Calculated properties

crystal & case & method & remark & E^f (q = -1), H-passivated site as reference [eV] \\
\hline
O dangling bond (backed by one Si) near the interface of SiO2 on Si(001) under 1.5% biaxial tension & a-SiO$_{2}$, 5.4 Å from interface 1, E$_{F}$ at Si VBM, chemical potential from the H$_{2}$ molecule & r2SCAN & one site in one model; not checked against measurements & 2.52 \\